| compound | symmetry | system | functional | remark | EA [eV] |
|---|---|---|---|---|---|
| GeSiN2O | - | (100) film, about 10 Å thick (on the ordered crystal's own axes) | GGA-PBE | - | 3.82 |
| rutile GeO2 | P42/mnm | (100) surface, 4.4 Å film | PBE+D3 | - | 5.92 |
| RbKCl$_2$(110) | #123 | d$_{slab}$ = 16.4 Å | GGA-PBE | - | 1.30 |
| barium hydride chloride | - | film, in (100) orientation,, ~9 Å thick | r²SCAN | - | 0.93 |
| GaAlN2 | P3m1 | (11-20) surface, 4.7 Å film | LDA | - | 4.14 |
| CdSnS$_2$ | #160 | 2D slab, 2-layer stack | PBE0@PBE | doubtful | 5.05 |
| MgZn$_3$S$_4$(100) | #31 | d$_{slab}$ = 3.8 Å | GGA-PBEsol | - | 3.17 |
| 2H-germanium carbide(10-10) | - | 11.2 Å layer with hydrogen surface passivation | LDA | - | 1.84 |